Simulation summary

Q: What does HSE06@PBE give for SiO2 in Fddd (uniaxial [001] strain of +1.2%)?
A: The calculated band gap is 7.51 eV.
In experiments on unstrained SiO2 (hexagonal, P3121), the band gap is 8.9 eV (direct).

Task: estimate the HSE result for ScInN2 in P4/mmm (uniaxial [100] strain of -0.5%).
Answer: calculated band gap 1.67 eV

Task: estimate the PBE0 result for zinc-blende GaN in F-43m.
Answer: calculated band gap 3.55 eV
When it is measured, the band gap is 3.3 eV (zincblende, 0 K, direct).

Q: What does GGA-PBE give for Zr3N2O3 in Cmc21?
A: The calculated band gap is 2.80 eV.

Q: What does r²SCANh give for Sc2InN3 in P-3m1 (at a pressure of 4.5 GPa)?
A: The calculated band gap is 2.10 eV.

Task: estimate the r²SCAN result for Ga3Te in Fm-3m.
Answer: calculated band gap 0.00 eV

Q: What does LDA (VWN) give for CuAu-ordered InGaP2 in P-4m2?
A: The calculated band gap is 0.78 eV.
Experiment gives InGaP2 (phase not stated) a band gap of 1.83 eV (p-type).

Q: What does HSE06@PBE give for Mg5ZnS6 in C2/m (uniaxial [100] strain of +2%)?
A: The calculated band gap is 2.77 eV.

Task: estimate the GGA-PBEsol result for C5Si in P3m1 (under biaxial strain of +1.5% in the (0001) plane).
Answer: calculated band gap 1.33 eV

Q: What does PBE+D3 give for Ga4SeS3 in P3m1 (under biaxial strain of -1.6% in the (0001) plane)?
A: The calculated band gap is 1.56 eV.

Task: estimate the GGA-PBE result for InGaZnO4 in R3m (under biaxial strain of +2.4% in the (0001) plane).
Answer: calculated band gap 1.24 eV
In experiments on unstrained InGaZnO4 (R-3m), the band gap is 3.5 eV (single crystal).

Task: estimate the PBE+D3(BJ) result for Mg7ZnO8 in P2/m.
Answer: calculated band gap 3.77 eV